DFT results

Crystal  Symmetry  Theory  G-modulus [GPa]  Elastic modulus (E) [GPa]
BaO₃Ru  Pn3̄  r2SCAN  60  157
C₂Mo₂V  Cmcm  r2SCAN  156  402
LiTlBa2Mg4W2O8(PO4)4  C2  r2SCAN  41  103
La₆O₆Se₃Te₂Zn₂  Imm2  r2SCAN  38  97